Computed values

## Al3PAs2 (space group I-4m2, tetragonal)
GW (G₀W₀@PBE) results
calculated smallest valence-to-conduction band gap at the same k-point: 2.503 eV

## ordered AlAs0.75Sb0.25 (space group P3m1, trigonal)
GGA-PBEsol results
calculated smallest valence-to-conduction band gap at the same k-point: 0.538 eV